Computed values

According to r²SCAN+rVV10, WMoSe3S (P3m1) has a mean Bader charge (W) of 1.32 e, a mean Bader charge (Mo) of 1.05 e, a mean Bader charge (Se) of -0.54 e and a mean Bader charge (S) of -0.75 e.